At the r2SCAN meta-GGA level, the (201) surface plane of La4C5Cl2 [No. 12] shows an E_vac − EF of 2.62 eV.
At the Boltzmann equation in the hybrid HSE06 level, KInTe2 [No. 140] shows a wave-like tunneling fraction of κL at room temperature from the Boltzmann transport equation with HSE06 of 5.80 %, a max-to-min anisotropy ratio of the phonon thermal conductivity at room temperature from HSE06 BTE calculations of 4.05, a lowest principal lattice thermal conductivity (LTC) at room temperature from an HSE06 phonon BTE calculation of 0.56 W m⁻¹ K⁻¹, a HSE06-BTE average phonon linewidth normalized by frequency at room temperature of 3.50 % and a Tr(κph)/3 at room temperature at the HSE06 level of 1.14 W m⁻¹ K⁻¹.
At the r2SCANh level, Bi14MoO24 [No. 1] shows a total magnetic moment per atom of 0.00 Bohr magnetons per atom.
At the r2SCAN meta-GGA level, KNaSmTaO5 [P4/nmm] shows a r2SCAN phonon thermal conductivity in the a direction at room temperature from Boltzmann transport theory of 3.20 W m⁻¹ K⁻¹, a b-axis κl at room temperature obtained by solving the BTE with the r²SCAN functional of 3.20 W m⁻¹ K⁻¹, a κL,c(300 K) from DFT (r2SCAN) + phonon BTE of 1.99 W m⁻¹ K⁻¹, a MFP below which phonons contribute 50% of κ_lat at room temperature (r²SCAN, BTE) of 28.1 nm, a mean κ_lat at room temperature with no phonon–isotope scattering (r2SCAN phonon BTE) of 2.81 W m⁻¹ K⁻¹ and a relative weight of four-phonon processes in the scattering of heat-conducting phonons at room temperature (r2SCAN Boltzmann transport) of 11.6 %.
According to r2SCAN meta-GGA, the (112) surface plane of HP3-SiS2 has a surface energy σ of 0.66 J m⁻².
At the PBEsol, harmonic level, LiCe4S5 [No. 87] (element: Li) (remark: relaxed again to a volume 9% smaller than its try's) shows a one-dimensional root mean square displacement of lithium atoms at 298 K (PBEsol) of 0.208 angstrom.
At the r2SCAN0 level, spinel ZnGa2O4 [Fd-3m] shows a total magnetic moment per atom of 0.00 Bohr magnetons per atom.
At the r2SCAN meta-GGA level, the (20-21) surface plane of CaAg2Al3 [No. 191] shows an E_vac − EF of 3.94 eV.
At the r2SCAN meta-GGA level, Cs3Ag7 [Cmmm] shows a crystallographic density Dx of 6.32 g/cm^3, an E_compound − E_competing phases of 47 meV per atom, a cohesive energy per atom of 2.17 eV per atom and a density of states at the Fermi level of 0.30 per eV per atom.
At the HSE06 hybrid DFT level, ordered MgSe0.5S0.5 [No. 115] shows a calculated minimum direct band gap of 3.86 eV.
At the r2SCAN+rVV10 level, the (310) surface plane of ordered Hg0.75Cd0.25Te [No. 215] shows a surface energy σ of 0.35 J m⁻².
According to r2SCAN+rVV10, In4SnSb2Se [I-42m] has a V/N of 33.6 Å3/atom.
At the Boltzmann transport at a constant relaxation time (r2SCAN's bands fitted to HSE06's, with spin-orbit coupling) level, CdZnGe2P4 [No. 82] (temperature: 600, bands: hse06, doping: 19) shows a thermoelectric power from the band structure alone for 10¹⁹ holes/cm³ at 600 K of 421 μV K⁻¹, a hole conductivity effective mass at 600 K and a carrier concentration of 10¹⁹ cm⁻³ of 0.51 mₑ, a Nv*K* (p-type, 10¹⁹ cm⁻³, 600 K) of 4.1, a peak thermoelectric power factor (PF) for holes at 600 K with a constant relaxation time of 10 fs of 41.9 μW/(cm K²), a best-axis power factor S²σ at optimal hole doping at 600 K for a relaxation time of 10 fs of 44.2 μW/(cm K²) and a best-to-worst-axis S²σ ratio at 600 K, at the hole concentration that maximizes the best-axis S²σ of 1.1.
According to r2SCAN meta-GGA, Sc4ZrO [R-3m] has a V/N of 19.8 Å3/atom.
At the r2SCAN meta-GGA level, the (0001) surface of YAu2Zn3 [P6/mmm] shows a surface energy σ of 1.30 J m⁻².
According to r2SCAN+rVV10, from the optical spectrum, Zr5InBi3 [No. 193] has a free-carrier plasma energy of 2.26 eV.
At the HSE06 hybrid DFT level, Gd3AlO6 [Cmc21] (remark: without scattering by spins) shows a 300 K lattice thermal conductivity (LTC) along a from the Peierls–Boltzmann equation using HSE06 of 3.93 W m⁻¹ K⁻¹, a κL along b at room temperature (BTE, HSE06) of 2.96 W m⁻¹ K⁻¹, a component of the lattice thermal conductivity tensor along c at room temperature (DFT-HSE06, BTE) of 5.30 W m⁻¹ K⁻¹, a κL,avg (300 K, isotopically pure, BTE, HSE06) of 4.08 W m⁻¹ K⁻¹ and a maximum directional lattice thermal conductivity κ_lat at room temperature (BTE with HSE06 force constants) of 5.30 W m⁻¹ K⁻¹.
According to r2SCAN+U, NiV2Te2O10 [No. 2] has a maximum on-site magnetic moment of 1.69 μ_B, a saturation magnetic polarisation Js of 0.00 T and an energy of the lowest non-ferromagnetic order relative to the ferromagnetic state of -3 meV per magnetic atom.
At the vdW-DF3-opt2 level, Ba2Mg [No. 139] shows a total magnetic moment per atom of 0.00 Bohr magnetons per atom.
At the anisotropic Eliashberg theory in PBEsol level, LaZn2 [No. 74] shows a critical temperature within the anisotropic Migdal–Eliashberg formalism of 4.0 K.
According to Eliashberg theory (on r2SCAN's linear response, with PBEsol's spin-orbit correction), ScHf2N3 [P-3m1] has a r2SCAN electronic specific heat coefficient γ, including any spin-orbit correction of 5.63 mJ/(mol K²), a superconducting transition temperature from anisotropic Eliashberg theory in r2SCAN, including any correction for spin-orbit coupling of 4.9 K, an electron-phonon coupling constant of 0.59, a Tc from the isotropic Eliashberg equations using r2SCAN with any SOC correction applied of 4.4 K, a relative spread of the superconducting gap over the Fermi surface (r2SCAN, with any SOC correction) of 55 % and an intrinsic London penetration depth from r²SCAN, with any correction for spin-orbit coupling of 35 nm.
At the r2SCANh level, NiO [Fm-3m] shows a maximum on-site magnetic moment of 1.65 μ_B, a saturation magnetic polarisation Js of 0.00 T and an energy of the lowest non-ferromagnetic order relative to the ferromagnetic state of -122 meV per magnetic atom. When it is measured, the ordered moment is 2 μB (for Ni, bulk).
At the HSE06+D3 level, Bi2SeS2 [No. 62] shows a V/N of 24.9 Å3/atom.
At the HSE06 hybrid DFT level, Li2HgSiTe4 [I-42m] shows a calculated minimum direct band gap of 1.62 eV.